DFT results

Nb$_{5}$VSn$_{2}$ [#115] was studied in LDA (remark: doubtful: it includes the strain energy of another functional's geometry), where its E$_{form}$ equals -0.16 eV/atom. Within PET-OMat-S (machine-learned potential), V$_{2}$AuC [#166] is found to have an E$_{form}$ of -0.41 eV/atom. Within r²SCAN, Ta$_{2}$SiC [#194] is found to have an E$_{form}$ of -0.59 eV/atom. scheelite-type YVO$_{4}$ [#88] was studied in optB86b-vdW, where its E$_{form}$ equals -3.25 eV/atom. Within LDA, Y$_{3}$InS$_{6}$ [#146] is found to have an E$_{form}$ of -1.84 eV/atom. CuGeAs$_{2}$ [#122] was studied in rVV10 (remark: doubtful: it includes the strain energy of another functional's geometry), where its E$_{form}$ equals 0.04 eV/atom. Within r²SCAN, Ga$_{4}$Al$_{2}$BAs$_{7}$ [#160] is found to have an E$_{form}$ of -0.36 eV/atom. Within r²SCAN, MgGe$_{2}$Zn$_{4}$O$_{7}$ [#160] is found to have an E$_{form}$ of -1.45 eV/atom. V$_{4}$InC$_{2}$As [#187] was studied in HSE, where its E$_{form}$ equals -0.58 eV/atom. ordered In$_{0.25}$Ga$_{0.25}$Al$_{0.5}$P [#156] was studied in GGA-PBEsol, where its E$_{form}$ equals -0.42 eV/atom. Lu$_{2}$Ru$_{3}$Pt [#166] was studied in GGA-PBEsol, where its E$_{form}$ equals -0.53 eV/atom. Within HSE06+D3(BJ), ScSbS2F2 [Pmn21] is found to have an E$_{form}$ of -2.17 eV/atom. Within GGA-PBEsol, Pd4InGaAl4 [C2/m] is found to have an E$_{form}$ of -0.66 eV/atom. Within HSE, Ba4MgZn [P4/mmm] is found to have an E$_{form}$ of -0.09 eV/atom. ScAgCuCd [#216] was studied in SevenNet-l3i5 (machine-learned potential), where its E$_{form}$ equals -0.20 eV/atom. Co$_{3}$PtNi$_{2}$ [#156] was studied in HSE (remark: doubtful: the cell isn't fully relaxed), where its E$_{form}$ equals -0.14 eV/atom. Within PET-MAD-S 1.6 (machine-learned potential), AlTlP$_{2}$ [#122] is found to have an E$_{form}$ of -0.29 eV/atom. Within GGA-PBEsol, Cu2InAlSe3S [P1] is found to have an E$_{form}$ of -0.54 eV/atom. NaAsSe$_{2}$ [#166] was studied in RPA@r²SCAN (remark: doubtful: it includes the strain energy of another functional's geometry), where its E$_{form}$ equals -0.58 eV/atom. InAl$_{2}$Sb$_{3}$ [#44] was studied in PET-OMat-S (machine-learned potential), where its E$_{form}$ equals -0.13 eV/atom. In4Se3 [R-3m] was studied in PET-MAD-S 1.6 (machine-learned potential), where its E$_{form}$ equals -0.49 eV/atom. Be2PbS3 [P-3m1] was studied in r²SCAN, where its E$_{form}$ equals -0.50 eV/atom. Heusler MnCu$_{2}$Sb was studied in TM, where its E$_{form}$ equals 0.15 eV/atom. Within rev-vdW-DF2, Cu$_{2}$CdGeSeSTe$_{2}$ [#8] is found to have an E$_{form}$ of -0.28 eV/atom.